Simulation summary

According to GFN1-xTB (tight binding), ordered Mo0.75W0.25Se3 (P4, No. 75) has a hole mass (harmonic mean over directions) of 0.710 m_e, a shear modulus (Hill average) of 11.10 GPa, a Young's modulus (Hill average) of 30.37 GPa, a highest zone-centre vibration of the computed cell of 399.4 cm⁻¹ and a Poisson's ratio (Hill average) of 0.369. According to optB88-vdW, SnBiSbTe4 (R3m, No. 160) (remark: doubtful: the gap is so narrow that the bands may be inverted) has a hole mass (harmonic mean over directions) of 0.070 m_e. At the LDA level, a sheet of CdCl2 (R-3m) (4 layers) (remark: doubtful) shows a hole mass (harmonic mean over directions) of 4.584 m_e. At the GGA-PBEsol level, BaNbSbO6 (P312) shows a hole mass (harmonic mean over directions) of 1.897 m_e and a highest zone-centre vibration of the computed cell of 698.0 cm⁻¹. At the optB86b-vdW level, GeSb2Se4 (R3m) (remark: doubtful: the gap is so narrow that the bands may be inverted) shows a hole mass (harmonic mean over directions) of 0.139 m_e. According to optB88-vdW, MgSiAsP (I212121, No. 24) has a hole mass (harmonic mean over directions) of 0.285 m_e and an energy of mixing from MgSiP2 and MgSiAs2 in the I-42d structure of 6.297 meV/atom. At the r²SCAN level, Ge3SnSi2N8 (Pm, No. 6) (remark: doubtful) shows a hole mass (harmonic mean over directions) of 1.860 m_e. According to r²SCAN, NaLi3PbO4 (P-1, No. 2) (remark: doubtful) has a hole mass (harmonic mean over directions) of 2.165 m_e. According to non-SCC DFTB+LJ (tight binding), a sheet of BN (P-6m2) (3 layers) has a hole mass (harmonic mean over directions) of 0.655 m_e. According to GGA-PBE, HgZn7Se4S4 (Pm, No. 6) has a hole mass (harmonic mean over directions) of 0.302 m_e and an energy of mixing from HgZn7S8 and HgZn7Se8 in the Pm structure of 4.889 meV/atom. At the r²SCAN level, Cs2PtClF5 (I4mm, No. 107) shows a hole mass (harmonic mean over directions) of 3.660 m_e and a highest zone-centre vibration of the computed cell of 567.7 cm⁻¹. According to GGA-PBEsol, CdAl2S4 (C2) (remark: doubtful) has a hole mass (harmonic mean over directions) of 1.962 m_e. At the GGA-PBEsol level, Al2In2GaAs5 (Pm, No. 6) shows a hole mass (harmonic mean over directions) of 0.089 m_e and an energy of mixing from In4GaAs5 and Al4GaAs5 in the R3m structure of 5.851 meV/atom. According to LDA, Sn3SSe5 (Cm, No. 8) (remark: doubtful) has a hole mass (harmonic mean over directions) of 0.413 m_e. According to GLLB-SC, Zn3SeTe2 (P3m1) has a hole mass (harmonic mean over directions) of 0.227 m_e. At the LDA level, a freestanding sheet of SnPtS4 (P2/m, No. 10) (2 layers thick) shows a hole mass (harmonic mean over directions) of 0.807 m_e. At the r2SCAN+D4 level, ordered In0.5Ga0.5S (P63mc, No. 186) shows a hole mass (harmonic mean over directions) of 0.417 m_e. According to r²SCAN, CaZnCd2O4 (P-42m, No. 111) has a hole mass (harmonic mean over directions) of 2.308 m_e and an energy of mixing from ZnCd3O4 and Ca3ZnO4 in the P-43m structure of -18.19 meV/atom. At the LDA level, Cu2AgTaS2Te2 (P2, No. 3) shows a hole mass (harmonic mean over directions) of 0.451 m_e and an energy of mixing from Cu3TaS2Te2 and Ag3TaS2Te2 in the Cmm2 structure of -11.21 meV/atom. According to rVV10, a sheet of PbSeO3 (P21/m) (1 layer) (remark: doubtful) has a hole mass (harmonic mean over directions) of 2.358 m_e. According to GGA-PBE, Sr4ZrTi3O12 (Im-3m, No. 229) (remark: doubtful) has a hole mass (harmonic mean over directions) of 1.256 m_e. At the r²SCAN level, Sn2SSe3 (P21/m) (remark: doubtful) shows a hole mass (harmonic mean over directions) of 0.685 m_e. According to LDA, ZnCl2 (Pna21) has a hole mass (harmonic mean over directions) of 0.979 m_e. At the GGA-PBEsol level, AlHfZrNbO8 (I-4) (remark: doubtful) shows a hole mass (harmonic mean over directions) of 1.949 m_e.